{"formula": "Li3VO4·8H2O", "sg": "P1", "xc": "r2SCAN", "powder d [pm/V]": 0.99, "largest d with pump and harmonic polarised alike [pm/V]": 1.55, "Miller ratio [pm/V]": 0.380}
{"formula": "RuSbP", "sg": "Pmn21", "case": "conduction electrons", "xc": "HSE06 with spin–orbit coupling", "Seebeck coefficient at 300 K (doping 1e+18 per cm³) [μV/K]": -479, "Seebeck coefficient at 300 K (doping 1e+19 per cm³) [μV/K]": -288, "Seebeck coefficient at 300 K (doping 1e+20 per cm³) [μV/K]": -134, "Seebeck coefficient at 300 K (doping 1e+21 per cm³) [μV/K]": -39}
{"formula": "stannite Ag2CdGeSe4", "sg": "I-42m", "case": "electrons", "xc": "HSE06 with spin–orbit coupling", "Seebeck coefficient at 600 K (doping 1e+18 per cm³) [μV/K]": -302, "Seebeck coefficient at 600 K (doping 1e+19 per cm³) [μV/K]": -132, "Seebeck coefficient at 600 K (doping 1e+20 per cm³) [μV/K]": -44}
{"formula": "PbV2O6", "sg": "C2/m", "case": "valence-band holes", "xc": "r²SCAN with spin–orbit coupling", "Seebeck coefficient at 900 K (doping 1e+18 per cm³) [μV/K]": 793, "Seebeck coefficient at 900 K (doping 1e+19 per cm³) [μV/K]": 595, "Seebeck coefficient at 900 K (doping 1e+20 per cm³) [μV/K]": 396, "Seebeck coefficient at 900 K (doping 1e+21 per cm³) [μV/K]": 198}